InGaZnO4 with an amorphous structure, H atom (of a hydroxyl; nearest O at 0.980 and 1.81 Å; its O has Zn at 1.96 Å (which has 4 O), Ga at 2.01 Å (4 O)) at interstitial H (charge -1; as a hydroxyl; nearest metals Ga at 2.6 Å, Zn at 2.6 Å, Zn at 2.7 Å, In at 3.0 Å and Ga at 3.2 Å)
functional: HSE06 on r2SCAN geometries
remark: such values missed their lab check, which had only other elements; a learned potential made the glass; it may ionize in a larger cell; metals trap two of the electrons, and in HSE06 such forms are almost never as stable as charge +1; includes a lasting rearrangement of the glass
quadrupole coupling C_Q of ²H: 0.246 MHz
field-gradient asymmetry η: 0.07

a Ge dangling bond (backed by three Ge) near the interface of Al2O3 on Ge(001), 0.7 Å into the Ge from interface 1, the upper (001) face of Ge against Al2O3, total charge +1, reaction: Ge-H + H on an anion → bare Ge + H2
functional: r2SCAN
remark: one path at one site in one model; an end point may not be fully relaxed; not checked against measurements
reverse barrier: 1.38 eV

N_O defect in a-In-Ga-O (In/Ga = 2/1), charge 0, with N bonded to In at 2.15 Å, In at 2.19 Å, In at 2.20 Å, In at 2.33 Å
functional: r2SCAN
remark: a learned potential made the glass
Bader charge of that N: -1.17 e

Fd-3m Si with [B_Si] = 1.5×10²¹ cm⁻³ (3.12% of lattice sites), periodically repeated neutral dopants, lattice constants fixed at the undoped r2SCAN values
functional: r2SCAN
remark: not checked against measurements
change from spin-orbit coupling in the Fermi level's depth in the band (undoped host with as many holes in rigid bands): 0.015 eV

clean (001)-oriented C54 TiSi2 surface, C atom (bonded to 3 H and Si; one of 3 alike) of intact adsorbed SiMe3Cl, surface coverage 0.64 nm⁻²
functional: r2SCAN ΔSCF on r2SCAN+rVV10 geometries
remark: its lab check passed, but had no case like this; the thin slab distorts; the surface is metastable, as it has a lower form; at best metastable, as a reacted form is lower; a charge-transfer final state, so the main line may lie higher
core-level C 1s binding energy (from the Fermi level, calibrated to one measured line): 286.02 eV

beta-Si3N4 (0001) surface bearing 6.0 NH2 and 6.0 NH per nm², etch step (*N)2(*NH)Si(NH2) + COF2(g) → (*N)2(*NH)SiF + NH2(COF)(g) (COF2 replacing NH2), cell area 1.50 nm²
functional: transition-state theory on r2SCAN+rVV10
remark: this method missed its lab check on barriers; a barrierless path may exist
log10 of the rate of crossing the barrier in s⁻¹ (from the gas at 1 Torr, per free site, 25 °C): -0.9
log10 of the rate of crossing the barrier in s⁻¹ (from the gas at 1 Torr, per free site, 250 °C): -0.4
log10 of the rate of crossing the barrier in s⁻¹ (from the gas at 1 Torr, per free site, 600 °C): -0.1
log10 of the rate constant of crossing the barrier in s⁻¹ (from the adsorbed state, 25 °C): 1.9
log10 of the rate constant of crossing the barrier in s⁻¹ (from the adsorbed state, 250 °C): 6.4
log10 of the rate constant of crossing the barrier in s⁻¹ (from the adsorbed state, 600 °C): 8.8

CHCHCHCO adsorbate on Ru(0001)
functional: RPBE//rev-vdW-DF2
remark: the same calculation in rev-vdW-DF2 missed its lab check
formation energy (against CH4(g), H2O(g) and H2(g)): 5.20 eV

rutile (100) TiO2/ZrO2 SL, 2 and 1 cation planes in turn, stress-free, space group Pnn2, the ideal rutile cell's axes
functional: PBEsol
remark: not checked against measurements; the rutile cell can't hold a distortion that may lower it; the cell is polar, so this may be a frozen ferroelectric's response; undoped rutile TiO2 comes out much too soft
ionic polarization from formal charges: 24.7 μC/cm²

deprotonation of [MoCl(OH)3(H2O)2] to [MoCl(OH)4(H2O)]⁻ and H⁺ in aqueous solution
functional: PBE0-D3(BJ)/SMD//B3LYP-D4 with no outer waters and a literature proton hydration energy
remark: the same calculation in ωB97M-V/SMD missed its lab check; the method's mean absolute error on like measurements is 4.1 log units
pKa at 25 °C: 8.0

gaseous CrO2Cl, name: chlorodioxochromium
functional: ωB97X-D3(BJ)
zero-point energy: 0.204 eV

Sn-for-Ta substitution in amorphous Ta36Si14N50, arithmetic mean over sites
functional: RPBE on r2SCAN geometries
remark: not checked against measurements; a learned potential made the glass; some hops don't start from their lowest state; the glass settled further at some sites; only 1 site gave a value; sites were chosen for an easy hop of the host's atom
binding energy to a neighbouring Ta vacancy (positive if they attract): 0.87 eV

(111) surface of iridium with 25% of its fcc hollows occupied by oxygen in a 2×2 superstructure, C atom (bonded to 3 H and Pt; 4.3 Å above the adsorbate-free surface's top heavy atom; one of 2 alike) of intact adsorbed Pt(MeCp)Me3, surface coverage 0.98 nm⁻²
functional: r2SCAN on r2SCAN+rVV10 geometries
Bader charge of C (ground state): -0.06 e

bare (0001)-oriented cobalt surface, ordered monolayer of the thiol C12H23F3S (R-SH → RS* + ½ H2, R = 12,12,12-trifluorododecyl), coverage 3.17 molecules nm⁻², 1 per surface cell
functional: rev-vdW-DF2
remark: not checked against measurements; uncertain by about 0.2 μB
change in the ferromagnetic slab's spin moment on coating: -0.8 μB per molecule

gas-phase electron–SnF4(OH2) collision process yielding the SnF3(OH2)⁺ fragment ion, a neutral F atom and 2 free electrons
functional: B2GP-PLYP-D3(BJ)//ωB97X-D3(BJ)
remark: not checked against measurements
thermochemical threshold energy at 0 K: 12.95 eV

reaction AlCpCl2* → AlCl2* + (Cp)* on Al-terminated Al3Ta(110)
functional: r2SCAN+rVV10//rev-vdW-DF2
remark: this method puts whole depositions too far uphill
reaction energy (each species adsorbed separately): 0.57 eV

wurtzite AlN (space group P63mc), S on N's site next to a vacancy of N, in the lowest form on its migration path
functional: r2SCAN
remark: the pair may not be bound; a rival form or path lies close; a doubtful electronic state; not checked against measurements
relaxation volume (charge +2, Fermi level at the valence band top): 11.9 Å³
relaxation volume (charge +2, Fermi level at the conduction band bottom): 25.4 Å³

OH-terminated α-Al2O3(0001) with a bridging-OH coverage of 15.3 per nm², reaction O-SiMe3* + AlMe3 → O-AlMe2* + SiMe4 (inhibitor's displacement; following O-H* + SiMe3(NMe2) → O-SiMe3* + HNMe2; the grafted Si is bonded to one O of the surface), surface supercell of 1.37 nm²
functional: RPBE//r2SCAN+rVV10
remark: not checked against measurements; other bonds change too
reaction energy (from the separated reactants to the separated products): -1.28 eV
reaction energy (from the separated reactants to the adsorbed products, before desorption): -1.03 eV
desorption energy of the gaseous product: -0.25 eV

isolated neutral Cl–Y diatomic system, sign convention: + for a positive Y end, state: lowest found
functional: scalar-relativistic r2SCAN
dipole moment (0.2 Å apart): 1.30 D
dipole moment (0.25 Å apart): 0.41 D
dipole moment (0.3 Å apart): -0.81 D
dipole moment (0.35 Å apart): -1.90 D
dipole moment (0.4 Å apart): -1.02 D
dipole moment (0.45 Å apart): 1.39 D

thermal ALD of Mo on Mo(110) using CpMo(CO)3H followed by N2H4, doses: 10 Pa for 2 s then 100 Pa for 10 s, with 5 s purges
functional: a mean-field microkinetic model on rev-vdW-DF2 (worse than guessing on published processes)
remark: this model missed its lab check; the model has no sink for the precursor's carbon, so any that stays limits growth; saturation is unsure, as dense layers rebuild the surface; no growth of Mo, with solid C favoured; that may be false, as this functional puts deposition too far uphill; not yet steady
net Mo growth per cycle (100 °C): 0.00 atoms/nm²
net Mo growth per cycle (200 °C): 0.00 atoms/nm²
net Mo growth per cycle (300 °C): 0.016 atoms/nm²

hydroxylated monoclinic HfO2(-111), with 2.3 terminal OH and 2.3 bridging OH per nm², reaction O-H* + RuCp2 → O-Ru(C5H5)* + CpH (first ligand exchange), 1.31 nm² cell
functional: RPBE//r2SCAN+rVV10
remark: not checked against measurements; the reference surface relaxed to a lower form
adsorption energy before reaction (negative if bound): 0.28 eV
reaction energy (from the separated reactants to the separated products): 2.35 eV
reaction energy (from the separated reactants to the separated products, at the best site found): 1.70 eV
reaction energy (from the separated reactants to the adsorbed products, before desorption): 2.36 eV
desorption energy of the gaseous product: -0.01 eV

dissociative electron capture by gaseous SiHBr2I to give SiBr2I⁻ and atomic hydrogen
functional: r2SCAN-D4//ωB97X-D3(BJ)
remark: not checked against measurements
thermochemical threshold energy at 0 K: 0.48 eV

C2H4 adsorbate on Rh(211)
functional: rev-vdW-DF2
remark: this method missed its lab check
adsorption energy (negative if bound): -1.63 eV
formation energy (against CH4(g) and H2(g)): 0.73 eV

dissociative attachment process e + GeCl3(OSiH3) → Cl⁻ + GeCl2(OSiH3) in the gas phase
functional: PBE0-D3(BJ)//ωB97X-D3(BJ)
remark: not checked against measurements
thermochemical threshold energy at 0 K: 0.30 eV

In-Ga-Zn oxide (amorphous, 3:1:2 metal atomic ratio), O atom (bonded to 3 In; 3.17 Å from the defect) at an O vacancy holding one H (charge +1; as H on metal; the missing O was bonded to 2 In and 1 Ga; nearest metals In at 2.0 Å, In at 2.4 Å, Ga at 2.4 Å, Ga at 3.2 Å and Zn at 3.5 Å)
functional: r2SCAN
remark: not checked against measurements; a learned potential made the glass; without the cell's charged background, about 0.2 eV higher per unit of positive charge; with the core hole its sign may differ
initial-state O 1s binding-energy shift (relative to its element's mean in the defect-free film): -0.32 eV
initial-state O 1s binding-energy shift (relative to the same atom without the defect): 0.14 eV